Computed values

| Compound | Symmetry | System | Method | Remark | Result |
|---|---|---|---|---|---|
| In2SbAs | I-42d | (001) surface, ending in half a plane of In over SbAs | r2SCAN+rVV10 | - | specific surface energy 0.8 J/m^2 |
| K3ErSi3O8(OH)2 | Pnma | Si self-interstitial (Si_{i}) | r2SCAN with HSE06 band edges | further charges may be stable | unpaired electron count at charge +4 0.00; unpaired electron count at charge +2 0.00; unpaired electron count at charge +1 1; unpaired electron count at charge 0 0.00 |
| GdAlO3 | Imma | (121) surface, ending in 2 O over O | r²SCAN | - | local moment on the gadolinium atoms nearest the surface 6.84 μ_B |
| Mg2CdTe3 | Cc | vacancy on the Te sublattice (V_{Te}), Wyckoff site 4a, x = 0.37, y = 0.09, z = 0.12 | r2SCAN+rVV10 with HSE06 band edges | further charges may be stable | E(2+/0) - E_VBM 1.18 eV; E_CBM - E(2+/0) 1.53 eV; E(0/2−) - E_VBM 2.28 eV; E_CBM - E(0/2−) 0.43 eV |
| zinc selenide (ZnSe) | - | substitutional Cu impurity at the Zn site (Cu_{Zn}) | r2SCAN with HSE06 band edges | further charges may be stable | zero-phonon transition energy for electron capture by the q = 0 defect 1.29 eV; lattice relaxation energy for electron capture by the 0 charge state 0.22 eV; average phonon energy for electron capture in charge state 0 21 meV; lower limit of the Huang-Rhys parameter for electron capture at q = 0 10.1; classical barrier for nonradiative electron capture in the 0 charge state 1.34 eV; emission maximum assuming radiative electron capture by a center of charge 0 1.08 eV |
| silicon (Si) | - | defect pair of a substitutional As atom and a substitutional Te atom (As_{Si}–Te_{Si}) | HSE06 | - | complex binding energy (energy released on pairing) for p-type limit, EF = Ev -0.95 eV; complex binding energy (energy released on pairing) for EF = Ev + Eg/2 0.12 eV; complex binding energy (energy released on pairing) for n-type limit, EF = Ec 0.72 eV; complex binding energy (energy released on pairing) for neutral defects 0.72 eV |
| AgMg2AlS4 | I-42m | (001) surface, ending in half a plane of Mg over 2 S, from the bulk band edges | r²SCAN | - | valence band maximum below the vacuum level 7.2 eV |
| LaCoGe2 | Cmcm | neutral vacancy on the Co sublattice (V_{Co}), Co-rich limit | r²SCAN | - | unrelaxed defect formation energy 0.62 eV; total moment difference (final − initial) 0.6 μ_B |
| Ag2Al2TeS3 | C2 | (001) slab, terminated by S over Al, from the bulk band edges | r²SCAN | - | valence band maximum below the vacuum level 6.2 eV |
| arsenic dioxide (AsO2) | Pnma | (100) slab, terminated by O (out of 3 O) over As, 2 O (out of 3 O) and As, from the bulk band edges | HSE06 | - | valence band maximum below the vacuum level 10.1 eV |
| Mg3RuPd2Sn3 | P-62m | (11-21) slab, terminated by Ru over Sn | r²SCAN | - | work function 4.3 eV |
| fluorite calcium fluoride | - | (111) slab, terminated by F over Ca, from the bulk band edges | HSE06 | - | EA 0.2 eV |